Si substituting for Ga in chalcopyrite CuGaSe2 (I-42d) (25% Si) was studied in SCAN, where its calculated energy of the lowest unoccupied state relative to the highest occupied state equals 0.000 eV.
The neutral Cd self-interstitial (Cd_i) in orthorhombic BiCd2AsO6 (Cmc21) (supercell size: 40 atoms) was studied in r2SCAN50, where its calculated energy of the lowest unoccupied state relative to the highest occupied state equals 3.588 eV.